With PET-OMat-S (machine-learned potential), we obtain for Mn3ZnTe4 (P-43m) a shear modulus (Hill average) of 13.55 GPa, a Young's modulus (Hill average) of 36.57 GPa, an elastic constant C11 of 51.58 GPa, an elastic constant C12 of 34.97 GPa, an elastic constant C44 of 18.81 GPa and a Poisson's ratio (Hill average) of 0.349.